{"compound": "rhombohedral CaBi2HfO6", "space_group": "R3", "method": "MACE-MPA-0 (machine-learned potential)", "volume [Å³ per atom]": 15.4}
{"compound": "Fe2P-type Pt2Ge", "method": "MACE-MPA-0 (machine-learned potential)", "volume [Å³ per atom]": 15.7}
{"compound": "orthorhombic RuPdNi2B2", "space_group": "Fmm2", "system": "ε_biax = -0.8% in the (010) plane", "method": "r2SCAN meta-GGA", "volume [Å³ per atom]": 10.0}
{"compound": "TiCu3", "space_group": "Pm-3m", "method": "r2SCAN meta-GGA", "volume [Å³ per atom]": 13.1}